scalar-relativistic r2SCAN gives the Al–Nb pair (neutral atoms, isolated) (lowest electronic state found, positive if the Nb end is positive) a μ at 0.2 Å separation of 1.17 D, a μ at 0.25 Å separation of 0.02 D, a μ at 0.3 Å separation of 0.76 D, a μ at 0.35 Å separation of 1.88 D, a μ at 0.4 Å separation of 2.95 D and a μ at 0.45 Å separation of 3.73 D.

r2SCAN gives an O atom (bonded to 2 In, 1 Ga and 1 Zn at 1.86 to 2.26 Å) in amorphous In-Ga-Zn-O (In:Ga:Zn = 1:2:1) (defect-free, quenched sample 1) (remark: such values missed their lab check; a learned potential made the glass) a nuclear quadrupole coupling constant C_Q of ¹⁷O of -1.71 MHz and an EFG asymmetry parameter η of 0.88.

rev-vdW-DF2//r2SCAN+rVV10 predicts that the reaction Al* + 3 F* + 3 Zn(C2H5)2(g) → Al vacancy + Al(C2H5)3(g) + 3 ZnF(C2H5)(g) at a top Al atom (originally bonded to 2 O and 2 F) on amorphous Al2O3 with 7.2 F/nm² (1.11 nm² cell) (remark: r2SCAN+rVV10 missed its lab check on which materials etch; one patch of a glass that a learned potential made; the surface is metastable, as it has a lower form) has an overall reaction energy per atom removed of 4.95 eV.

HSE06 (partly with r2SCAN force constants) + T-matrix and Boltzmann transport gives Zn on Ga's site in zinc-blende GaSb (F-43m) (charge -1, no free-carrier scattering, 1e20 defects/cm³) (remark: the same calculation in r2SCAN missed its lab check on dopants that give free carriers; the defect's scattering is probably a little low) a κL (300 K, defect IFC perturbation only) of 35.7 W/(m K).